Simulation summary

one-shot HSE06 on r2SCAN+rVV10 orbitals and geometries gives an unsupported (010) nanosheet comprising 6 cationic layers of orthorhombic Pca21-ZrO2 (polar axis c, 2×1 cell, bare, doped with 1 Ge for Zr per 54 Å² cell, dopants in the middle layers) (remark: not checked against measurements) an energy of solution of germanium from rutile GeO2, forming monoclinic ZrO2 of 0.337 eV per Ge.